First-principles data

Cs3RbAu2P2 (Pm) by r²SCAN+rVV10 → B0 22 GPa